Formula & Symmetry & Method & Nearest-neighbour bond length d(W–O) [Å] & Nearest-neighbour bond length d(Cr–O) [Å] & Nearest-neighbour bond length d(Mg–O) [Å] \\
\hline
Mg$_{2}$CrWO$_{6}$ & P2$_{1}$/c & r2SCAN+U & 1.93 & 1.98 & 2.03 \\